formula; symmetry; theory; result
AuS2Y; R-3m; r2SCAN with spin–orbit coupling; "valence-band spin-splitting energy 0.00 meV; VB spin-splitting coefficient α 0.00 eV Å; spin-splitting energy ΔE (CB) 0.00 meV; spin-splitting strength α in the conduction band 0.00 eV Å"
BiO5SrV; P-1; r2SCAN with spin–orbit coupling; "valence-band spin-splitting energy 0.00 meV; VB spin-splitting coefficient α 0.00 eV Å; spin-splitting energy ΔE (CB) 0.00 meV; spin-splitting strength α in the conduction band 0.00 eV Å"
Cl3F2Rb2Sb; P-1; r2SCAN with spin–orbit coupling; "valence-band spin-splitting energy 0.00 meV; VB spin-splitting coefficient α 0.00 eV Å; spin-splitting energy ΔE (CB) 0.00 meV; spin-splitting strength α in the conduction band 0.00 eV Å"
C13H11CdCl2NO5; P2_1; r2SCAN with spin–orbit coupling; "valence-band spin-splitting energy 3 meV; spin-splitting energy ΔE (CB) 0.00 meV"
Br8Cs2Ge3; C2/m; r2SCAN with spin–orbit coupling; "valence-band spin-splitting energy 0.00 meV; VB spin-splitting coefficient α 0.00 eV Å; spin-splitting energy ΔE (CB) 0.00 meV; spin-splitting strength α in the conduction band 0.00 eV Å"
O4PRbSr; P2_1/m; r2SCAN with spin–orbit coupling; "valence-band spin-splitting energy 0.00 meV; VB spin-splitting coefficient α 0.00 eV Å; spin-splitting energy ΔE (CB) 0.00 meV; spin-splitting strength α in the conduction band 0.00 eV Å"
C11H12N6O3; Cc; r2SCAN with spin–orbit coupling; "valence-band spin-splitting energy 0.00 meV; spin-splitting energy ΔE (CB) 0.00 meV"
B3Cd5FO9; Cm; r2SCAN with spin–orbit coupling; "valence-band spin-splitting energy 3 meV; spin-splitting energy ΔE (CB) 0.00 meV"
C6H7NO5; P-1; r2SCAN with spin–orbit coupling; "valence-band spin-splitting energy 0.00 meV; VB spin-splitting coefficient α 0.00 eV Å; spin-splitting energy ΔE (CB) 0.00 meV; spin-splitting strength α in the conduction band 0.00 eV Å"
Ba2InSe4; P-1; r2SCAN with spin–orbit coupling; "valence-band spin-splitting energy 0.00 meV; VB spin-splitting coefficient α 0.00 eV Å; spin-splitting energy ΔE (CB) 0.00 meV; spin-splitting strength α in the conduction band 0.00 eV Å"
ivsite (HNa3O8S2); -; r2SCAN with spin–orbit coupling; "valence-band spin-splitting energy 0.00 meV; VB spin-splitting coefficient α 0.00 eV Å; spin-splitting energy ΔE (CB) 0.00 meV; spin-splitting strength α in the conduction band 0.00 eV Å"
Ag3CeF7; Cm; r2SCAN with spin–orbit coupling; "valence-band spin-splitting energy 33 meV; spin-splitting energy ΔE (CB) 4 meV"
Sr5Sn2P6; Pbam; r2SCAN with spin–orbit coupling; "valence-band spin-splitting energy 0.00 meV; VB spin-splitting coefficient α 0.00 eV Å; spin-splitting energy ΔE (CB) 0.00 meV; spin-splitting strength α in the conduction band 0.00 eV Å"
C5H6O3; P2_12_12_1; r2SCAN with spin–orbit coupling; "valence-band spin-splitting energy 1 meV; spin-splitting energy ΔE (CB) 0.00 meV"
AlBa2LaTe5; Cmc2_1; r2SCAN with spin–orbit coupling; "valence-band spin-splitting energy 0.00 meV; VB spin-splitting coefficient α 0.15 eV Å; spin-splitting energy ΔE (CB) 0.00 meV; spin-splitting strength α in the conduction band 0.29 eV Å"
Bi2InS4Cl; C2/m; r2SCAN with spin–orbit coupling; "valence-band spin-splitting energy 0.00 meV; VB spin-splitting coefficient α 0.00 eV Å; spin-splitting energy ΔE (CB) 0.00 meV; spin-splitting strength α in the conduction band 0.00 eV Å"
SrSb2S4; Cc; r2SCAN with spin–orbit coupling; "valence-band spin-splitting energy 0.00 meV; VB spin-splitting coefficient α 0.07 eV Å; spin-splitting energy ΔE (CB) 58 meV"
H2PaSb; R-3m; r2SCAN with spin–orbit coupling; "valence-band spin-splitting energy 0.00 meV; VB spin-splitting coefficient α 0.00 eV Å; spin-splitting energy ΔE (CB) 0.00 meV; spin-splitting strength α in the conduction band 0.00 eV Å"
Ca3HgCl8; R-3m; r2SCAN with spin–orbit coupling; "valence-band spin-splitting energy 0.00 meV; VB spin-splitting coefficient α 0.00 eV Å; spin-splitting energy ΔE (CB) 0.00 meV; spin-splitting strength α in the conduction band 0.00 eV Å"
BaLaScO4; I4mm; r2SCAN with spin–orbit coupling; "valence-band spin-splitting energy 9 meV; spin-splitting energy ΔE (CB) 0.00 meV"
Ca3PSb; R3c; r2SCAN with spin–orbit coupling; "valence-band spin-splitting energy 31 meV; VB spin-splitting coefficient α 0.31 eV Å; spin-splitting energy ΔE (CB) 1 meV"
Bi4BrNbO8; Pbcn; r2SCAN with spin–orbit coupling; "valence-band spin-splitting energy 0.00 meV; VB spin-splitting coefficient α 0.00 eV Å; spin-splitting energy ΔE (CB) 0.00 meV; spin-splitting strength α in the conduction band 0.00 eV Å"
CdC2H3PO3·H2O; Pmn21; r2SCAN with spin–orbit coupling; "valence-band spin-splitting energy 0.00 meV; spin-splitting energy ΔE (CB) 0.00 meV"
Ge3O9Sb2; P6_3/m; r2SCAN with spin–orbit coupling; "valence-band spin-splitting energy 0.00 meV; VB spin-splitting coefficient α 0.00 eV Å; spin-splitting energy ΔE (CB) 0.00 meV; spin-splitting strength α in the conduction band 0.00 eV Å"
C18H14N2O3S; P-1; r2SCAN with spin–orbit coupling; "valence-band spin-splitting energy 0.00 meV; VB spin-splitting coefficient α 0.00 eV Å; spin-splitting energy ΔE (CB) 0.00 meV; spin-splitting strength α in the conduction band 0.00 eV Å"
NaLa(CO3)2; Pmc21; r2SCAN with spin–orbit coupling; "valence-band spin-splitting energy 0.00 meV; spin-splitting energy ΔE (CB) 0.00 meV"
C11H10N2O3; P2_1/m; r2SCAN with spin–orbit coupling; "valence-band spin-splitting energy 0.00 meV; VB spin-splitting coefficient α 0.00 eV Å; spin-splitting energy ΔE (CB) 0.00 meV; spin-splitting strength α in the conduction band 0.00 eV Å"
ISbSe; Pnma; r2SCAN with spin–orbit coupling; "valence-band spin-splitting energy 0.00 meV; VB spin-splitting coefficient α 0.00 eV Å; spin-splitting energy ΔE (CB) 0.00 meV; spin-splitting strength α in the conduction band 0.00 eV Å"
C18H18Cl2F4N2Pd; P-1; r2SCAN with spin–orbit coupling; "valence-band spin-splitting energy 0.00 meV; VB spin-splitting coefficient α 0.00 eV Å; spin-splitting energy ΔE (CB) 0.00 meV; spin-splitting strength α in the conduction band 0.00 eV Å"
BaO8SiV2; P-3; r2SCAN with spin–orbit coupling; "valence-band spin-splitting energy 0.00 meV; VB spin-splitting coefficient α 0.00 eV Å; spin-splitting energy ΔE (CB) 0.00 meV; spin-splitting strength α in the conduction band 0.00 eV Å"
C19H12O2S2; C2/c; r2SCAN with spin–orbit coupling; "valence-band spin-splitting energy 0.00 meV; VB spin-splitting coefficient α 0.00 eV Å; spin-splitting energy ΔE (CB) 0.00 meV; spin-splitting strength α in the conduction band 0.00 eV Å"
Ca3LaO6Rh; R-3c; r2SCAN with spin–orbit coupling; "valence-band spin-splitting energy 0.00 meV; VB spin-splitting coefficient α 0.00 eV Å; spin-splitting energy ΔE (CB) 0.00 meV; spin-splitting strength α in the conduction band 0.00 eV Å"